Simulation summary

- nitrided SiO₂ on the 4H-SiC{0001} faces, C atom (bonded to 1 H at 1.11 Å and 3 Si at 1.88 to 1.91 Å; bonded to the added H; 0.6 Å into the 4H-SiC from the interface at the Si face (0001) of 4H-SiC) at Al on Si's site with added H (charge 0; 1.5 Å into the 4H-SiC from the interface at the Si face (0001) of 4H-SiC) in a stack: HSE06 hybrid DFT (remark: one small model of the interface) ground-state intrinsic atomic orbital charge q_IAO of C -1.06 e